Compound, System, Method, Remark, s-orbital spin population in the atom's PAW sphere [electrons], p component of the local spin magnetization in the PAW sphere [electrons]
amorphous InGaZnO4, "O atom (neighbours Ga at 1.86 Å (which has 4 O), Zn at 2.07 Å (4 O), Ga at 2.18 Å (5 O), In at 2.27 Å (5 O); 2.53 Å from the defect) at an O vacancy (charge +1; the missing O was bonded to 1 In, 1 Ga and 1 Zn; nearest metals Ga at 1.8 Å, In at 2.1 Å, Zn at 2.7 Å, Zn at 3.0 Å and Ga at 3.4 Å)", HSE06 on r2SCAN geometries, a learned potential made the glass; this form is never the stable one in HSE06, 0.012, 0.068